Simulation summary

r2SCAN+SOC run on V2Pd2C (space group R-3m), neutral B in an interstitial position, 35-atom cell, from the pure elements (remark: doubtful: it includes the strain energy of another functional's geometry) finished: energy of formation = -0.29 eV
HSE06 hybrid DFT run on Cs2HfBrCl4I (space group I4mm) finished: computed bandgap = 4.26 eV
HSE06 hybrid DFT run on Fe6Ga (space group R-3m), (0001) surface, 5.7 Å film (remark: doubtful: the cells may be in different spin or electronic states, so their differences needn't come from the stated change) finished: net magnetization = 2.44 μB per atom
r2SCAN meta-GGA run on CsKCd2Sb2 (space group P-3m1), Ag substitutional on Cd, 1 in 8 (remark: doubtful: the moment doesn't fit the electron count, so bands are partly filled on this k-mesh) finished: net μ_spin per cell = 0.539 μB, largest on-site spin moment = 0.046 μB
r2SCAN meta-GGA run on PtB (space group R-3m), Pd substitutional on Pt, 1 in 14 finished: lattice parameter a = 3.067 Å, unit cell dimension c = 17.06 Å, average nearest-neighbor distance at the 4-coordinate dopant site = 2.146 Å, ΔV_atom/V_atom = -0.396 %
HSE06 hybrid DFT run on Zr2NbSi2 (space group P4/mbm), neutral Zr-site vacancy, 30-atom cell, from the pure elements (remark: doubtful: it includes the strain energy of another functional's geometry) finished: energy of formation = 5.26 eV
MS-PBEl run on La2CuSn6 (space group Amm2) (remark: doubtful: it includes the strain energy of another functional's geometry) finished: formation energy per atom = -0.56 eV/atom
MACE-MPA-0+D3(BJ) (machine-learned potential) run on Ga2SeS (space group P2/m), two-dimensional crystal, 2 layers finished: energy of cleavage = 0.34 J/m²